{"formula": "initially clean Au(111) after adsorption of 10.3 O atoms per nm²", "case": "A = 0.87 nm² per surface cell", "xc": "r2SCAN+rVV10", "remark": "a rebuilt layer, which a real surface needn't reach; from a provisional projection", "avg. ICOHP(Au–Au) of intact backbonds before modification (lifted surface Au bound to 2 added O) [eV]": -0.74, "bond-averaged ICOHP of the back bonds to Au left intact by the modification (modified surface, outwardly displaced surface Au bound to 2 added O) [eV]": -0.32}